Sr2Mg2HfScAu4 [C222] / DFT (r2SCAN) / DOS near E_F (about ±0.2 eV): 0.869 states/eV per atom
Sr2YS3 [P-3m1], lattice parameters set to Ca2YS3 values / hybrid DFT (HSE06) / DOS near E_F (about ±0.2 eV): 0.196 states/eV per atom
CaMg2Ag2 [I4/mmm], +2% biaxial strain parallel to (100) / DFT (PBEsol) / DOS near E_F (about ±0.2 eV): 0.500 states/eV per atom
HfTiIn [P4/nmm], on the lattice of HfZrIn / rMS-RPBEl / DOS near E_F (about ±0.2 eV): 0.969 states/eV per atom
Hf4ON [Cmmm] / mBEEF / DOS near E_F (about ±0.2 eV): 0.386 states/eV per atom
LaRu2SiAs [I4mm], under an applied pressure of 2 GPa / DFT (LDA) / DOS near E_F (about ±0.2 eV): 0.442 states/eV per atom
Rh7Sn [Fm-3m] / DFT (PBEsol) (remark: doubtful) / DOS near E_F (about ±0.2 eV): 0.962 states/eV per atom
Sc3Pd2Mg [P4/mmm] / DFT (r2SCAN) / DOS near E_F (about ±0.2 eV): 0.642 states/eV per atom / directionally averaged bare plasma frequency: 4.562 eV / free-carrier plasma energy in the ab plane: 5.041 eV / c-axis Drude plasma frequency: 3.408 eV / orientationally averaged ρλ figure of merit: 12.06 10⁻¹⁶ Ω m² / ρλ perpendicular to the c-axis: 10.18 10⁻¹⁶ Ω m²
WZr2S3Se3 [P3m1] / LAK / DOS near E_F (about ±0.2 eV): 0.215 states/eV per atom
Mo2InGaO6 [Pm] / DFT (r2SCAN) / DOS near E_F (about ±0.2 eV): 0.088 states/eV per atom / largest atomic spin magnetic moment: 1.322 μ_B
Ti3Ge [Pm-3n], on the lattice of Ti3Sn / DFT (r2SCAN) / DOS near E_F (about ±0.2 eV): 0.734 states/eV per atom / spin polarization near E_F: -4.09 % / largest atomic spin magnetic moment: 0.879 μ_B
CsKHgF6 [P3m1] / DFT (r2SCAN) (remark: doubtful: the average over energy may be far from the value at the Fermi level itself, and can even change the other way) / DOS near E_F (about ±0.2 eV): 1.014 states/eV per atom